Simulation summary

compound & system & method & remark & d_TS(H–N) of the bond formed in the reaction [Å] & d_TS(O–H) of the bond cleaved in the reaction [Å] & minimum possible magnitude of the transition state's imaginary frequency [cm^-1] \\
\hline
non-crystalline HfO2 with 6.7 surface OH groups per square nanometer & reaction C3H3N2* + H* → imidazole at a full inhibitor layer of imidazole (bound by imidazole + OH* → C3H3N2* + H2O; 3.3 per nm²), 1.19 nm² supercell & r2SCAN+rVV10 & one patch of a glass that a learned potential made & 1.21 & 1.27 & 628 \\